Within harmonic transition-state theory on optB88-vdW//rev-vdW-DF2, the reaction RuO(OH)* → RuO* + OH* on Al-terminated RuAl(100) (remark: the same calculation in rev-vdW-DF2 missed its lab check on barriers) is found to have a log10 of the forward rate constant in s⁻¹ (200 °C) of 7.1, a log10 of the forward rate constant in s⁻¹ (300 °C) of 8.0, a log10 of the forward rate constant in s⁻¹ (400 °C) of 8.7 and a log10 of the backward rate constant in s⁻¹ (300 °C, per site at unit coverages) of 8.2.

a substrate-free ZrO₂ film 8 cation layers thick, cut parallel to the (001) plane of the tetragonal P42/nmc crystal (Miller indices refer to a 3.6 × 3.6 × 5.2 Å cell, 2 O per 26 Å² cell on each surface replaced by 2 F each) was studied in r²SCAN+rVV10 (remark: not checked against measurements; the film left that phase as it relaxed, and what it became depends on the search; the k-mesh can miss a band edge), where its ionisation energy (mean of both faces) equals 8.60 eV, its electron affinity (mean of both faces) equals 4.13 eV and its calculated band gap (counting any surface states) equals 4.47 eV.

Within ωB97M-V//ωB97X-D3(BJ), the gas-phase dissociation 2-C5F8⁻ → CF3CCCF2CF2⁻ (rearranged) + F (parent molecule: octafluoro-2-pentyne) (remark: not checked against measurements) is found to have a dissociation energy at 0 K of 3.53 eV.

Within LAK on r²SCAN geometries, an O vacancy (charge +1; the missing O was bonded to 1 In and 2 Ga; nearest metals Ga at 1.7 Å, In at 2.2 Å, Ga at 2.5 Å, Zn at 3.0 Å and Ga at 3.5 Å) in low-density a-InGaZnO₄ (ρ = 5.53 g/cm³) (remark: not checked against measurements; a learned potential made the glass; it may ionize in a larger cell; this form is never the stable one in HSE06) is found to have a standard deviation of the whole ESR pattern from In, Ga and H hyperfine splittings of 93.3 mT, a standard deviation of the whole ESR pattern from In, Ga and H hyperfine splittings (without the nucleus that adds most) of 56.1 mT and a participation ratio of the spin (as a share of a cell of about 170 atoms) of 0.043.

A Mn-on-Si substitution (MnSi) in beta-Si₃N₄ (charge -2, spin 5/2, about Cs symmetry, nucleus: Si with 4 N at 1.64 to 1.75 Å, 3.1 Å from the atom with the most spin) was studied in HSE06, where its net spin on the atom (in its Voronoi cell) equals 0.013 electrons, its net s spin on the atom (in its PAW sphere) equals 0.001 electrons, its net p spin on the atom (in its PAW sphere) equals 0.004 electrons and its net d spin on the atom (in its PAW sphere) equals 0.004 electrons.

Within dielectric-dependent range-separated hybrid r²SCAN, Na adatom on free-standing monolayer InSe (remark: depends on the cell's size; a charge is only barely stable; such values missed their lab check) is found to have a transition level above valence band (0/-1) of 3.16 eV, a transition level below conduction band (0/-1) of 0.01 eV and a transition level relative to the vacuum level (0/-1) of -3.78 eV.

the splitting of Al(C₂H₅)₃F* into Al(C₂H₅)₂F* and C₂H₅* on the Al₃Ti(110) surface with aluminum as the outermost layer was studied in harmonic transition-state theory on rev-vdW-DF2 (remark: this method missed its lab check on barriers), where its log10 of the forward rate constant in s⁻¹ (200 °C) equals 7.6, its log10 of the forward rate constant in s⁻¹ (300 °C) equals 8.4, its log10 of the forward rate constant in s⁻¹ (400 °C) equals 8.9 and its log10 of the backward rate constant in s⁻¹ (300 °C, per site at unit coverages) equals 6.4.

Within HSE06 on r²SCAN geometries, an O atom (bonded to 4 In; to 3 In without the defect; 2.76 Å from the defect) at interstitial H (charge -1; as H on metal; nearest metals In at 1.8 Å, Zn at 2.3 Å, In at 2.8 Å, Zn at 3.0 Å and Zn at 3.1 Å) in amorphous In-Ga-Zn oxide (In:Ga:Zn = 4:2:3) (remark: such values missed their lab check; a learned potential made the glass; usually not the lowest form at this charge; the sign means little, as η is near 1) is found to have a quadrupole coupling C_Q of ¹⁷O of -1.19 MHz.

an isolated Mo adatom on W(110) whose top layer contains In at a fraction of 1/4 was studied in RPBE (remark: the same calculation in r2SCAN+rVV10 missed its lab check on metal adatoms; the added element's arrangement is assumed), where its adsorption energy from the free atom (negative if bound) equals -4.664 eV.

Within PBE0-D3(BJ)//ωB97X-D3(BJ), the gas-phase ion-pair formation e⁻ + Sn(OtBu)2 → Sn(OtBu)⁺ + OtBu⁻ + e⁻ (remark: not checked against measurements) is found to have a thermochemical threshold energy at 0 K of 8.00 eV.

charge-compensated Ca-doped tetragonal HfO₂ (P42/nmc) with Ca on 3.12% of cation sites and vacancies on 1.56% of O sites (film constrained in plane to the (001) net of the polar phase, biaxially strained by -1%, own lowest-energy orientation, alloy modeled by one Hf₃₁CaO₆₃ SQS) was studied in r²SCAN+rVV10, where its effective coordination number of Ca equals 6.7, its mean bond length of Ca equals 2.314 Å, its effective coordination number of Hf equals 6.6, its mean bond length of Hf equals 2.129 Å, its effective coordination number of O equals 3.3 and its mean bond length of O equals 2.133 Å.

Si substituting for Mo at the coincidence interface of tetragonal MoSi2(110) with two sheets of graphene (one antisite atom per 0.71 nm², matched at 4:13 surface cells, rotated by 13.9°, graphene strained by 2.1% and 1.8%) was studied in rev-vdW-DF2 (remark: not checked against measurements; an idealized interface, with no sites tried inside the graphene), where its segregation energy from a substitutional site in bulk MoSi2 (negative if bound) (most stable site) equals -4.26 eV.

An In atom (bonded to 6 O; to 7 O without the defect; 2.24 Å from the defect) at an O vacancy (charge +2; the missing O was bonded to 4 In; nearest metals In at 2.1 Å, In at 2.2 Å, In at 2.5 Å, In at 2.7 Å and Ga at 3.7 Å) in amorphous In-Ga mixed oxide with a molar In-to-Ga ratio of 1:1 was studied in HSE06 on r²SCAN geometries (remark: such values missed their lab check, which had only other elements; a learned potential made the glass), where its quadrupole coupling C_Q of ¹¹⁵In equals -84 MHz.

Within ωB97M-V/C-PCM//B3LYP-D4, aqueous Si–O scission in a Si(OSiH₃)₂F-OSiH₃ cluster used to model SiO₂ (H2O as the attacking species, F⁻ as the assisting anion) (explicit solvation by 3 further H2O, 1 mol dm⁻³ etchant, by an associative mechanism) (remark: this method missed its lab check; the change with temperature is unreliable) is found to have a log10 of the Eyring rate per bond in s⁻¹ (80 °C, 1 mol/L of etchant) of 4.0.

HF attack on Si(OH)₂F-OH in water with cleavage of the Si-O bond (explicit solvation by 3 further H2O, 1 mol dm⁻³ etchant, by an associative mechanism) was studied in LC-ωPBE-D3(BJ)/SMD//B3LYP-D4 (remark: this method missed its lab check), where its Gibbs energy of the reactant complex relative to the separated reactants (25 °C) equals 15.2 kJ/mol, its Gibbs energy of the first transition state relative to the separated reactants (Si-F forms and 2 H transfers, 25 °C) equals 40.8 kJ/mol, its Gibbs energy of the first intermediate relative to the separated reactants (adduct, 25 °C) equals 26.3 kJ/mol, its Gibbs energy of the second intermediate relative to the separated reactants (adduct, 25 °C) equals 15.6 kJ/mol, its Gibbs energy of the third transition state relative to the separated reactants (Si-O breaks, 25 °C) equals 27.4 kJ/mol and its Gibbs energy of the product complex relative to the separated reactants (25 °C) equals 4.6 kJ/mol.

Within r2SCAN, Sn-alloyed polar Pca2₁ HfO₂ with Sn on 18.8% of cation sites (at zero stress, single quasirandom Hf₂₆Sn₆O₆₄ supercell without domain walls, tensor axes: 1 long axis, 3 along P (P = 0 in fluorite)) (remark: not checked against measurements) is found to have a piezoelectric constant d33,f of a clamped film (along c) of -7.14 pm/V.

an O vacancy near the interface of HfO2/SiO2 on Si(001) (1.1 Å into the amorphous SiO2 from interface 1, the upper (001) face of Si against SiO2, total charge 0, reaction: Si-Si + HF → Si-F + H-Si) was studied in r²SCAN + harmonic transition-state theory (remark: one path at one site in one model; may include a change elsewhere in the stack; only H's modes are counted, with one too many at the saddle; no tunnelling; not checked against measurements), where its kinetic isotope effect on the forward rate, hydrogen over deuterium (at 125 °C) equals 2.5, its kinetic isotope effect on the forward rate, hydrogen over deuterium (at 400 °C) equals 1.6, its kinetic isotope effect on the reverse rate, hydrogen over deuterium (at 125 °C) equals 1.4 and its kinetic isotope effect on the reverse rate, hydrogen over deuterium (at 400 °C) equals 1.2.

Within r²SCAN+rVV10 with PBEsol's Born charges and ε∞, rutile-structured TiO₂ with Ca-for-Ti and F-for-O substitutions (1 and 2, respectively, per 8-f.u. supercell) (lowest-energy arrangement identified, unstressed, P1, a ≤ b in the ideal rutile setting, single-domain constant-strain response at 0 K) (remark: this method missed its lab check; undoped rutile TiO2 comes out much too soft) is found to have a permittivity between fields of ±1 MV/cm (along c) of 70.1, a polarization induced by 1 MV/cm (along c, in the stiffer sense) of 5.90 μC/cm², an energy density stored at 1 MV/cm (along c, in the stiffer sense) of 2.90 J/cm³, a polarization induced by 1 MV/cm (along c, in the softer sense) of 6.34 μC/cm² and an energy density stored at 1 MV/cm (along c, in the softer sense) of 3.19 J/cm³.

surface-bound Mo(HCl)NCl₄ on (001)-oriented, Mo/N-terminated beta-phase Mo₂N was studied in rev-vdW-DF2, where its shortest bond from adsorbate Mo to surface Mo equals 2.67 Å, its shortest bond from adsorbate Cl to surface Mo equals 2.44 Å, its shortest bond from adsorbate N to surface Mo equals 2.11 Å, its longest Mo-Cl bond length within the adsorbate equals 2.73 Å, its Cl-H bond length within the adsorbate equals 1.30 Å and its Mo-N bond length within the adsorbate equals 2.01 Å.

A Ga atom (neighbours O at 1.85, 1.88, 1.89, 1.93 and 2.26 Å; nearest metal Ga at 3.08 Å; 3.48 Å from the defect) at interstitial H (charge +1; as a hydroxyl; nearest metals Ga at 2.3 Å, Ga at 2.4 Å, Zn at 2.4 Å, Ga at 2.7 Å and Ga at 2.8 Å) in amorphous Ga-Zn oxide (Ga:Zn = 5:1) was studied in LAK on r²SCAN geometries (remark: such values missed their lab check; a learned potential made the glass; the sign means little, as η is near 1), where its quadrupole coupling C_Q of ⁷¹Ga equals 10.2 MHz and its field-gradient asymmetry η equals 0.97.

An O atom (bonded to 3 In and 2 Zn at 2.01 to 2.53 Å) in amorphous In-Ga-Zn oxide (In:Ga:Zn = 3:1:2) (defect-free, quenched sample 6) was studied in LAK on r²SCAN geometries (remark: such values missed their lab check; a learned potential made the glass; the sign means little, as η is near 1), where its quadrupole coupling C_Q of ¹⁷O equals -2.35 MHz.

Within scalar-relativistic r²SCAN, an isolated neutral Co–Ni atom pair (most stable electronic state found, plus sign indicates excess positive charge on the Ni side) is found to have a dipole moment (2 Å apart) of -0.14 D.

Within HSE06 on r²SCAN geometries, Si-site Fe impurity at the 30-degree Shockley partial dislocation in Si (Fd3̄m, no. 227) (Burgers vector 1/6⟨112⟩, line along ⟨110⟩, glide plane (111), core structure: glide set, with its core atoms paired along the line, one defect per 15.4 Å of line) (remark: not checked against measurements) is found to have a most stable charge state (at the core, Fermi level at mid-gap) of -1 e, a most stable charge state (in the bulk, Fermi level at mid-gap) of -1 e, a transition level above the bulk valence band (0/-1, at the core) of 0.48 eV, a transition level above the bulk valence band (+1/0, in the bulk) of 0.11 eV and a transition level above the bulk valence band (0/-1, in the bulk) of 0.40 eV.

Within ωB97M-V//ωB97X-D3(BJ), the CoF + F⁺ + 2e⁻ channel in the electron ionization of gas-phase CoF₂ (remark: not checked against measurements; a ground state's spin is unsure; spin-contaminated) is found to have a thermochemical threshold energy at 0 K of 22.68 eV.

Within rev-vdW-DF2, SiI_ads → I_ads + Si_ads on tetragonal-phase WSi₂(112), Si-terminated (remark: not checked against measurements) is found to have a reaction energy (each species adsorbed separately) of -0.53 eV.

the reaction CH2NH* → CHNH* + H* on Al/Ni-terminated NiAl(110) was studied in harmonic transition-state theory on r²SCAN+rVV10//rev-vdW-DF2 (remark: the same calculation in rev-vdW-DF2 missed its lab check on barriers), where its log10 of the forward rate constant in s⁻¹ (200 °C) equals 10.9, its log10 of the forward rate constant in s⁻¹ (300 °C) equals 11.3, its log10 of the forward rate constant in s⁻¹ (400 °C) equals 11.6, its log10 of the backward rate constant in s⁻¹ (300 °C, per site at unit coverages) equals 7.8 and its log10 of the reaction probability per collision from the gas (300 °C) equals 0.0.

Within LC-ωPBE-D3(BJ)/SMD//B3LYP-D4, attack by H₂O₂, with retention of its O–O bond, that ruptures the Hf–O bond of a Hf(OH)₂F-OHf(OH)₃ cluster representing HfO₂ in aqueous medium (3 added explicit waters, c(etchant) = 1 mol/L, via initial addition of the new group to the metal) (remark: this method missed its lab check; no saddle was found, so a constrained structure stands in for it; includes the metal's uptake of water; the metal may hold too few waters; forms with a further bridge, which can be much lower, were left out) is found to have a Gibbs energy of the first transition state relative to the separated reactants (Hf-O forms, 25 °C) of -47.2 kJ/mol.

The reaction O-H* + Ru(cymene)(chd) → O-Ru(chd)(cymene·H)* (Ru(cymene)(chd) = (1,3-cyclohexadiene)(p-cymene)ruthenium) at a full inhibitor layer of bis(dimethylamino)dimethylsilane (bound by SiMe2(NMe2)2 + H* → SiC4H12N* + C2H7N; 0.7 per nm²) on SiOCH model surface of methylated a-SiO₂ (2.8 Si-CH₃/nm², 1.4 OH/nm²) (cell footprint 1.45 nm²) was studied in optB88-vdW//r²SCAN+rVV10 (remark: not checked against measurements; an unconfirmed saddle; one patch of a glass that a learned potential made; the slab may have a lower form), where its transition-state energy (relative to the separated reactants) equals 0.55 eV, its activation barrier (from the adsorbed state) equals 1.68 eV and its shift of the transition-state energy by the inhibitor (inhibited less uninhibited surface, each at its best site) equals 0.19 eV.

Within ωB97X-D3(BJ), the transition state of the gas-phase reaction Hf(CH3O)(MeCp)2(CH3) + SiH3NHSiH3 → Hf(N(SiH3)2)(CH3O)(MeCp)(CH3) + MeCpH (singlet path; second reactant: a molecular model of an imide bridge; surface modeled: silicon nitride; MeCpH: 1-methylcyclopentadiene) is found to have a magnitude of the imaginary frequency of 1233 cm-1 and a total Hirshfeld charge on the first reactant's atoms of 0.14 e.

Within binary-encounter-Bethe (BEB) theory on Hartree-Fock orbitals with an ωB97M-V threshold, gaseous Ti(SiH3)Cl3 (name: trichloro(silyl)titanium) (remark: not checked against measurements; Hartree-Fock's electronic state may differ from DFT's) is found to have a total electron-impact ionization cross section at 10 eV of 0.0245 Å², a total electron-impact ionization cross section at 12 eV of 0.259 Å², a total electron-impact ionization cross section at 15 eV of 1.63 Å², a total electron-impact ionization cross section at 20 eV of 5.80 Å², a total electron-impact ionization cross section at 30 eV of 11.2 Å² and a total electron-impact ionization cross section at 50 eV of 15.4 Å².

Within r2SCAN, the ISF lying in the (111) plane of CdTe (F4̄3m, no. 216) (n-type, carrier concentration 2×10²⁰ cm⁻³) (remark: not checked against measurements) is found to have a fault energy of 10.7 mJ/m².

Within PBEsol, Nb on Ru's site at the basal ⟨a⟩ edge dislocation in Ru (P63/mmc) (Burgers vector 1/3⟨11-20⟩, line along ⟨1-100⟩, glide plane (0001), one defect per 9.3 Å of line) is found to have a distance from Nb to its nearest atom (at the core) of 2.51 Å, a Löwdin charge of Nb (at the core) of 0.22 e, a distance of its best site from the core's centre of 1.8 Å and an excess Voronoi volume of its best site in the clean core of 8.9 %.